{"compound": "Σ9 (111)/(-1-15)[1-10] asymmetric tilt grain boundary in rock-salt TaC", "method": "PBEsol + spin-orbit coupling + Landauer transport", "remark": "the same calculation in r2SCAN missed its lab check on pure metals' clean boundaries", "areal resistance [fΩ m²]": 2.50, "R̄ (incident from (111) grain) [%]": 74.3, "R̄ (incident from (-1-15) grain) [%]": 71.2, "Landauer conductance divided by cross-sectional area [×10¹⁵ S/m²]": 0.2911}
{"compound": "(20-23) twin boundary in WC-type WC", "method": "PBEsol + spin-orbit coupling + Landauer transport", "remark": "the same calculation in r2SCAN missed its lab check on pure metals' clean boundaries", "areal resistance [fΩ m²]": 5.55, "electron reflection coefficient R (mean) [%]": 59.9, "Landauer conductance divided by cross-sectional area [×10¹⁵ S/m²]": 0.1079}
{"compound": "Σ13 (431)[-111] symmetric tilt grain boundary in rock-salt TiN", "method": "LAK + Landauer transport", "remark": "the same calculation in r2SCAN missed its lab check on pure metals' clean boundaries", "areal resistance [fΩ m²]": 0.938, "electron reflection coefficient R (mean) [%]": 54.5, "Landauer conductance divided by cross-sectional area [×10¹⁵ S/m²]": 0.5806}
{"compound": "Σ3 (55-1)/(117)[1-10] asymmetric tilt grain boundary in rock-salt ZrN", "method": "r2SCAN + Landauer transport", "remark": "this method missed its lab check on pure metals' clean boundaries; may include another fault beside the boundary; a lower structure may exist; may not be converged", "areal resistance [fΩ m²]": 2.02, "R̄ (incident from (55-1) grain) [%]": 70.0, "R̄ (incident from (117) grain) [%]": 68.1, "Landauer conductance divided by cross-sectional area [×10¹⁵ S/m²]": 0.3418}
{"compound": "bcc W(001)/O/bcc W(001) junction with 14.9 O atoms per nm²", "system": "from bottom to top, no twist between close-packed directions", "method": "PBEsol + Landauer transport", "remark": "the same calculation in r2SCAN missed its lab check on sharp joins of pure metals; an idealized interface", "areal resistance [fΩ m²]": 3.50, "electron reflection coefficient R (mean) [%]": 77.0, "Landauer conductance divided by cross-sectional area [×10¹⁵ S/m²]": 0.2201}
{"compound": "asymmetric 33.6° grain boundary (-2 -13 5)/(-3 -3 2) (Σ33) in L12 Al3Sc", "method": "LAK + Landauer transport", "remark": "the same calculation in r2SCAN missed its lab check on pure metals' clean boundaries; a lower structure may exist; a form of nearly equal energy has another resistance", "areal resistance [fΩ m²]": 1.95, "R̄ (incident from (-2 -13 5) grain) [%]": 53.3, "R̄ (incident from (-3 -3 2) grain) [%]": 51.3, "Landauer conductance divided by cross-sectional area [×10¹⁵ S/m²]": 0.2688}
{"compound": "L12 Al3Sc(111) / one sheet of graphene / L12 Al3Sc(111) junction", "system": "listed from the bottom up, matched at 3:16:3 surface cells, strained by up to 0.9%, each crystal's close-packed rows turned from the last one's by 30° then 30°, the two leads aligned, taking the sheet's zigzag rows", "method": "LAK + Landauer transport", "remark": "the same calculation in r2SCAN missed its lab check on sharp joins of pure metals; an idealized interface", "areal resistance [fΩ m²]": 39.4, "electron reflection coefficient R (mean) [%]": 95.6, "Landauer conductance divided by cross-sectional area [×10¹⁵ S/m²]": 0.02428}
{"compound": "interface between fcc Al(111) and WSi2(110) (space group C11b)", "system": "written bottom/top, 7:3 surface unit cells matched, mismatch strain up to 2.6%, each crystal twisted by 19° from the previous one (close-packed rows)", "method": "PBEsol + spin-orbit coupling + Landauer transport", "remark": "the same calculation in r2SCAN missed its lab check on sharp joins of pure metals; an idealized interface; sensitive to the cell, as the crystal has few channels", "areal resistance [fΩ m²]": 6.68, "mean electron reflection probability for incidence from the lower Al [%]": 93.3, "R̄ (incident from the upper WSi2) [%]": 31.3, "Landauer conductance divided by cross-sectional area [×10¹⁵ S/m²]": 0.09324}
{"compound": "(11-23)[1-100] symmetrical tilt boundary in hexagonal close-packed zirconium", "method": "PBEsol + Landauer transport", "remark": "the same calculation in r2SCAN missed its lab check; a lower structure may exist", "areal resistance [fΩ m²]": 3.78, "electron reflection coefficient R (mean) [%]": 68.5, "Landauer conductance divided by cross-sectional area [×10¹⁵ S/m²]": 0.1814}
{"compound": "Si-terminated fluorite CoSi2(111) / 4 atomic planes of bcc Ta(110) / Si-terminated fluorite CoSi2(111) junction", "system": "layers named in order from the bottom, domain matching 5:8:5 in surface cells, strain within 1%, close-packed rows offset in azimuth by 25° then 25° relative to the preceding layer, two leads crystallographically aligned", "method": "r2SCAN + Landauer transport", "remark": "this method missed its lab check on sharp joins of pure metals; an idealized interface", "areal resistance [fΩ m²]": 2.47, "electron reflection coefficient R (mean) [%]": 67.1, "Landauer conductance divided by cross-sectional area [×10¹⁵ S/m²]": 0.2716}
{"compound": "heterophase boundary joining fcc Cu(111) to C40-structured VSi2(0001)", "system": "listed bottom to top, 3:1 surface-cell match, strain ≤ 1.7%, close-packed rows parallel", "method": "LDA + Landauer transport", "remark": "the same calculation in r2SCAN missed its lab check on sharp joins of pure metals; an idealized interface; its magnetic state is unsure", "areal resistance [fΩ m²]": 3.00, "mean electron reflection probability for incidence from the lower Cu [%]": 80.6, "R̄ (incident from the upper VSi2) [%]": 50.0, "Landauer conductance divided by cross-sectional area [×10¹⁵ S/m²]": 0.2175}
{"compound": "Σ5 (430)/(100)[001] asymmetric tilt grain boundary in fcc Cu", "method": "LAK + Landauer transport", "remark": "the same calculation in r2SCAN missed its lab check", "areal resistance [fΩ m²]": 0.219, "R̄ (incident from (430) grain) [%]": 22.1, "R̄ (incident from (100) grain) [%]": 17.7, "Landauer conductance divided by cross-sectional area [×10¹⁵ S/m²]": 0.9085}
{"compound": "Ir/C/Ir sandwich with fcc (111) leads and an C coverage of 6.9 atoms/nm²", "system": "stack given from the bottom upwards, close-packed rows parallel, two leads in alignment", "method": "PBEsol + Landauer transport", "remark": "the same calculation in r2SCAN missed its lab check on sharp joins of pure metals; an idealized interface", "areal resistance [fΩ m²]": 0.566, "electron reflection coefficient R (mean) [%]": 51.8, "Landauer conductance divided by cross-sectional area [×10¹⁵ S/m²]": 0.9141}
{"compound": "the fcc Ir(111) / L12 Al3Sc(111) junction", "system": "listed from the bottom up, matched at 13:3 surface cells, strained by up to 1.1%, each crystal's close-packed rows turned from the last one's by 16°", "method": "LAK + Landauer transport", "remark": "the same calculation in r2SCAN missed its lab check on sharp joins of pure metals; an idealized interface", "areal resistance [fΩ m²]": 1.57, "mean electron reflection probability for incidence from the lower Ir [%]": 80.1, "R̄ (incident from the upper Al3Sc) [%]": 33.6, "Landauer conductance divided by cross-sectional area [×10¹⁵ S/m²]": 0.3629}
{"compound": "the bcc Mo(110) / about 10 Å of melt-quenched W2C / bcc Mo(110) junction", "system": "the lowest in energy of 3 small samples, listed from the bottom up, close-packed rows parallel", "method": "r2SCAN + Landauer transport", "remark": "this method missed its lab check on sharp joins of pure metals; a learned potential made the glass; the film has reacted with the leads", "areal resistance [fΩ m²]": 2.57, "electron reflection coefficient R (mean) [%]": 74.8, "Landauer conductance divided by cross-sectional area [×10¹⁵ S/m²]": 0.2914}
{"compound": "Σ9 (111)/(-1-15)[1-10] asymmetric tilt grain boundary in CsCl-type NiAl", "method": "PBEsol + Landauer transport", "remark": "the same calculation in r2SCAN missed its lab check on pure metals' clean boundaries", "areal resistance [fΩ m²]": 0.868, "R̄ (incident from (111) grain) [%]": 49.6, "R̄ (incident from (-1-15) grain) [%]": 45.3, "Landauer conductance divided by cross-sectional area [×10¹⁵ S/m²]": 0.5463}
{"compound": "the Ti-terminated rock-salt TiN(111) / bcc Mo(110) junction", "system": "listed from the bottom up, matched at 9:10 surface cells, strained by up to 0.7%, close-packed rows parallel", "method": "LAK + Landauer transport", "remark": "the same calculation in r2SCAN missed its lab check on sharp joins of pure metals; an idealized interface", "areal resistance [fΩ m²]": 1.50, "average electron reflection probability R from the lower TiN side [%]": 67.6, "average electron reflection coefficient, incident from the top Mo [%]": 61.2, "Landauer conductance divided by cross-sectional area [×10¹⁵ S/m²]": 0.4289}
{"compound": "bcc Mo(110) / 7.1 N atoms per nm² / bcc W(110) junction", "system": "from bottom to top, strain no more than 0.3%, close-packed rows aligned", "method": "PBEsol + Landauer transport", "remark": "the same calculation in r2SCAN missed its lab check on sharp joins of pure metals; an idealized interface", "areal resistance [fΩ m²]": 0.985, "mean electron reflection probability for incidence from the lower Mo [%]": 57.3, "average electron reflection coefficient, incident from the top W [%]": 42.8, "Landauer conductance divided by cross-sectional area [×10¹⁵ S/m²]": 0.5080}
{"compound": "bcc W(110) / C54 TiSi2(001) junction", "system": "bottom-to-top sequence, commensurate at 11:4 surface unit cells, largest strain 1.7%, close-packed rows of consecutive crystals misoriented by 12°, indexed with a < b < c", "method": "r2SCAN + Landauer transport", "remark": "this method missed its lab check on sharp joins of pure metals; an idealized interface", "areal resistance [fΩ m²]": 2.01, "mean electron reflection probability for incidence from the lower W [%]": 65.2, "R̄ (incident from the upper TiSi2) [%]": 47.1, "Landauer conductance divided by cross-sectional area [×10¹⁵ S/m²]": 0.2800}
{"compound": "NiSi(010)/F/NiSi(010) sandwich (MnP-type NiSi, 12.3 F atoms per nm²)", "system": "from bottom to top, no twist between close-packed directions", "method": "r2SCAN + Landauer transport", "remark": "this method missed its lab check on sharp joins of pure metals; an idealized interface", "areal resistance [fΩ m²]": 15.5, "electron reflection coefficient R (mean) [%]": 89.6, "Landauer conductance divided by cross-sectional area [×10¹⁵ S/m²]": 0.05775}
{"compound": "Al-terminated θ-CuAl2(110) / 4 atomic planes of hcp Ru(0001) / Al-terminated θ-CuAl2(110) junction", "system": "lowest layer listed first, matched at 1:3:1 surface cells, strain within 3.1%, close-packed rows parallel", "method": "PBEsol + Landauer transport", "remark": "the same calculation in r2SCAN missed its lab check on sharp joins of pure metals; an idealized interface; may not be converged", "areal resistance [fΩ m²]": 2.09, "electron reflection coefficient R (mean) [%]": 65.7, "Landauer conductance divided by cross-sectional area [×10¹⁵ S/m²]": 0.3145}
{"compound": "(110)_bcc//(111)_fcc Mo/Al interphase boundary", "system": "listed from the bottom up, strained by up to 1.7%, each crystal's close-packed rows turned from the last one's by 12°", "method": "PBEsol + Landauer transport", "remark": "the same calculation in r2SCAN missed its lab check; an idealized interface", "areal resistance [fΩ m²]": 1.11, "mean electron reflection probability for incidence from the lower Mo [%]": 55.4, "average electron reflection coefficient, incident from the top Al [%]": 63.5, "Landauer conductance divided by cross-sectional area [×10¹⁵ S/m²]": 0.5349}
{"compound": "asymmetric 35.4° grain boundary (1 -4 1)/(-11 -4 5) (Σ27) in L12 Al3Li", "method": "r2SCAN + Landauer transport", "remark": "this method missed its lab check on pure metals' clean boundaries; a form of nearly equal energy has another resistance", "areal resistance [fΩ m²]": 0.756, "electron reflection coefficient R (mean) [%]": 41.0, "Landauer conductance divided by cross-sectional area [×10¹⁵ S/m²]": 0.5422}
{"compound": "the hcp Ru(0001) / CsCl-type RhAl(110) junction", "system": "listed from the bottom up, matched at 15:8 surface cells, strained by up to 1.9%, close-packed rows parallel", "method": "PBEsol + Landauer transport", "remark": "the same calculation in r2SCAN missed its lab check on sharp joins of pure metals; an idealized interface", "areal resistance [fΩ m²]": 2.96, "mean electron reflection probability for incidence from the lower Ru [%]": 86.3, "R̄ (incident from the upper RhAl) [%]": 48.5, "Landauer conductance divided by cross-sectional area [×10¹⁵ S/m²]": 0.2276}
{"compound": "melt-quenched TaN film of about 5 Å thickness between two fcc Rh(111) crystals", "system": "selected as lowest-energy of 3 small samples, stacking from the bottom, close-packed rows parallel, aligned leads", "method": "r2SCAN + Landauer transport", "remark": "this method missed its lab check on sharp joins of pure metals; a learned potential made the glass; it has moments that may be an artifact", "areal resistance [fΩ m²]": 3.29, "electron reflection coefficient R (mean) [%]": 87.9, "Landauer conductance divided by cross-sectional area [×10¹⁵ S/m²]": 0.2676}
{"compound": "asymmetric 52.2° grain boundary (3 -4 0)/(2 -11 10) (Σ75) in fcc Rh", "method": "LAK + Landauer transport", "remark": "the same calculation in r2SCAN missed its lab check", "areal resistance [fΩ m²]": 0.403, "R̄ (incident from (3 -4 0) grain) [%]": 48.8, "R̄ (incident from (2 -11 10) grain) [%]": 48.3, "Landauer conductance divided by cross-sectional area [×10¹⁵ S/m²]": 1.205}
{"compound": "C40 TaSi2(0001) / 7 atomic planes of N-terminated rock-salt TiN(111) / C40 TaSi2(0001) junction", "system": "written from the bottom layer up, lattice-matched with 3:7:3 surface cells, strains up to 3%, close-packed rows misoriented by 17° at the lower interface and 17° at the upper", "method": "LAK + Landauer transport", "remark": "the same calculation in r2SCAN missed its lab check on sharp joins of pure metals; an idealized interface", "areal resistance [fΩ m²]": 6.50, "electron reflection coefficient R (mean) [%]": 69.1, "Landauer conductance divided by cross-sectional area [×10¹⁵ S/m²]": 0.1063}
{"compound": "(110)_bcc//(111)_fcc Mo/Ir interphase boundary", "system": "written bottom/top, 14:15 surface unit cells matched, mismatch strain up to 1.1%, each crystal twisted by 11° from the previous one (close-packed rows)", "method": "r2SCAN + Landauer transport", "remark": "this method missed its lab check; an idealized interface", "areal resistance [fΩ m²]": 0.972, "mean electron reflection probability for incidence from the lower Mo [%]": 48.5, "average electron reflection coefficient, incident from the top Ir [%]": 68.2, "Landauer conductance divided by cross-sectional area [×10¹⁵ S/m²]": 0.6005}
{"compound": "(10-11)[1-210] symmetric tilt grain boundary in AlB2-type TiB2", "method": "LAK + Landauer transport", "remark": "the same calculation in r2SCAN missed its lab check on pure metals' clean boundaries", "areal resistance [fΩ m²]": 1.85, "electron reflection coefficient R (mean) [%]": 38.7, "Landauer conductance divided by cross-sectional area [×10¹⁵ S/m²]": 0.2099}
{"compound": "Σ17 (334)[1-10] symmetric tilt grain boundary in bcc Mo", "method": "LAK + Landauer transport", "remark": "the same calculation in r2SCAN missed its lab check", "areal resistance [fΩ m²]": 0.797, "electron reflection coefficient R (mean) [%]": 48.1, "Landauer conductance divided by cross-sectional area [×10¹⁵ S/m²]": 0.6029}
{"compound": "the bcc Mo(110) / 4 atomic planes of bcc Ta(110) / bcc W(110) junction", "system": "listed from the bottom up, strained by up to 2.7%, close-packed rows parallel", "method": "PBEsol + Landauer transport", "remark": "the same calculation in r2SCAN missed its lab check on sharp joins of pure metals; an idealized interface", "areal resistance [fΩ m²]": 1.25, "mean electron reflection probability for incidence from the lower Mo [%]": 61.9, "average electron reflection coefficient, incident from the top W [%]": 49.4, "Landauer conductance divided by cross-sectional area [×10¹⁵ S/m²]": 0.4448}
{"compound": "fcc Al(111) / one sheet of graphene / fcc Al(111) junction", "system": "listed from the bottom up, matched at 3:4:3 surface cells, strained by up to 0.2%, each crystal's close-packed rows turned from the last one's by 30° then 30°, the two leads twinned, taking the sheet's zigzag rows", "method": "PBEsol + Landauer transport", "remark": "the same calculation in r2SCAN missed its lab check on sharp joins of pure metals; an idealized interface", "areal resistance [fΩ m²]": 43.4, "electron reflection coefficient R (mean) [%]": 98.4, "Landauer conductance divided by cross-sectional area [×10¹⁵ S/m²]": 0.02269}